Computed values

Co(acac)3 adsorbed on α-cristobalite SiO2(101) with 4.9 single silanols per nm², coverage 0.61 per nm², intact by ωB97M-V//r2SCAN+rVV10 (remark: the same calculation in r2SCAN+rVV10 missed its lab check) -> E_ads (negative for stable adsorption) -1.49 eV
amorphous InGaZnO4 (cooled at 270 K/ps), Zn atom (bonded to 4 O; 2.54 Å from the defect) at interstitial H (charge -1; as H on metal; nearest metals Ga at 1.5 Å, Zn at 2.5 Å, In at 2.6 Å, Zn at 2.9 Å and In at 3.3 Å) by LAK on r2SCAN geometries (remark: such values missed their lab check; a learned potential made the glass; usually not the lowest form at this charge) -> ⁶⁷Zn NMR quadrupolar coupling parameter C_Q 21.1 MHz
complexation of aqueous Ti(OH)₄(H₂O)₂ by C₂H₄O₃ to form Ti(C₂H₃O₃)(OH)₃(H₂O) plus 2 H₂O, ligand, in any protonation state: glycolate by PBE0-D3(BJ)/SMD//B3LYP-D4 with no outer waters (remark: not checked against measurements, and ωB97M-V/SMD's mean absolute error on binding constants is 8.1 log units) -> logarithm of the equilibrium constant (log_10 K) at 25 °C 8.1
interstitial O₂ in amorphous InGaZnO_x (In:Ga:Zn = 2:1:3), at a site next to a void, relaxing in charge state 0 to triplet O₂ with one O–In bond of 2.63 Å and the other O not bonded to any metal, Fermi level at the CBM, relative to O₂ gas by r2SCAN (remark: a learned potential made the glass; not checked against measurements, and a related check on crystals missed; without dispersion; one site in one model) -> E_form, charge state 0 1.33 eV, E_form, charge state -1 0.86 eV, E_form, charge state -2 0.48 eV